First-principles data

1. titanium interstitial in amorphous HfO2, q = 0, average of the lowest-energy sites of the cells: r2SCAN+rVV10 on r2SCAN geometries (remark: not checked against measurements; a learned potential made the glass; an electronic state is unsure; the glass settled further in some cells) solution energy (against bulk Ti) 0.36 eV, solution energy (against a free Ti atom) -4.52 eV
2. Ru2Al3 [I4/mmm], In_Al, most favorable crystallographically distinct site, rich conditions limited only by the pure elements or spontaneous vacancies, no other intermetallics or compounds included: PBEsol on r2SCAN geometries (remark: not checked against measurements) solution energy (Ru-rich, In from bulk In) 0.47 eV, solution energy (Al-rich, In from bulk In) 1.58 eV
3. TiSi2O6 (amorphous), one NH3 molecule, most stable location in one simulation box, center-to-nearest-atom distance in undisturbed glass: 2.3 Å, shortest contact: H···O 1.78 Å: PBE0-D3(BJ) on r2SCAN+rVV10 geometries (remark: not checked against measurements; a learned potential made the glass; bonds of the glass change; counted from a lower form of the glass) solution energy (from the free gas, negative if bound) -1.34 eV
4. iridium interstitial in amorphous La2O3, +3 charge state, Fermi level at the middle of the gap, averaged over supercells using the most stable site in each: r2SCAN+rVV10 on r2SCAN geometries (remark: not checked against measurements; a learned potential made the glass; the glass settled further in some cells) solution energy (against bulk Ir) 2.00 eV, solution energy (against a free Ir atom) -5.58 eV